{"compound": "YAu5", "space_group": "P-62m, No. 189", "method": "r²SCAN", "⟨V_Bader⟩(Y) [Å^3]": 13.5, "⟨V_Bader⟩(Au) [Å^3]": 20.2}
{"compound": "VMnRu4Si2", "space_group": "R-3m", "method": "r²SCAN", "⟨V_Bader⟩(V) [Å^3]": 8.5, "⟨V_Bader⟩(Mn) [Å^3]": 9.3, "⟨V_Bader⟩(Ru) [Å^3]": 15.7, "⟨V_Bader⟩(Si) [Å^3]": 11.0}
{"compound": "C34H30N4O12", "space_group": "P-1", "method": "r2SCAN+rVV10", "⟨V_Bader⟩(C) [Å^3]": 9.5, "⟨V_Bader⟩(H) [Å^3]": 4.5, "⟨V_Bader⟩(O) [Å^3]": 18.0, "⟨V_Bader⟩(N) [Å^3]": 14.4}
{"compound": "Cs2Sn3Cl8", "space_group": "C2/m, No. 12", "method": "r2SCAN+rVV10", "⟨V_Bader⟩(Cs) [Å^3]": 39.5, "⟨V_Bader⟩(Sn) [Å^3]": 22.4, "⟨V_Bader⟩(Cl) [Å^3]": 34.3}
{"compound": "Pt2Cu3Au", "space_group": "P4/mmm, No. 123", "method": "r²SCAN", "⟨V_Bader⟩(Pt) [Å^3]": 17.1, "⟨V_Bader⟩(Cu) [Å^3]": 10.3, "⟨V_Bader⟩(Au) [Å^3]": 17.6}
{"compound": "Ba3Pd2Zn4", "space_group": "C2/m, No. 12", "method": "r²SCAN", "⟨V_Bader⟩(Ba) [Å^3]": 28.8, "⟨V_Bader⟩(Pd) [Å^3]": 30.2, "⟨V_Bader⟩(Zn) [Å^3]": 24.4}
{"compound": "BaIrPdIn2", "space_group": "P4/nmm, No. 129", "method": "r²SCAN", "⟨V_Bader⟩(Ba) [Å^3]": 25.9, "⟨V_Bader⟩(Ir) [Å^3]": 29.6, "⟨V_Bader⟩(Pd) [Å^3]": 23.7, "⟨V_Bader⟩(In) [Å^3]": 20.7}
{"compound": "PdAg2Au3", "space_group": "P21/m, No. 11", "method": "r²SCAN", "⟨V_Bader⟩(Pd) [Å^3]": 16.1, "⟨V_Bader⟩(Ag) [Å^3]": 15.3, "⟨V_Bader⟩(Au) [Å^3]": 18.3}